Calculated properties

interstitial B at the coincidence interface of tetragonal WSi2(110) with Si-terminated 3C-SiC(111), one solute atom per 0.71 nm², matched at 4:9 surface cells, rotated by 0.2°, SiC strained by -1.7% and -2.5% / RPBE (remark: not checked against measurements; an idealized interface, with no sites tried inside the SiC) / segregation energy from an interstitial site in bulk WSi2 (negative if bound) (most stable site): -2.08 eV